crystal	symmetry	functional	imaginary part of the interband dielectric function at 3 eV	imaginary part of the interband dielectric function at 5 eV
Ca2Mg3Au2Al	Cm	r2SCAN meta-GGA	9.0	3.2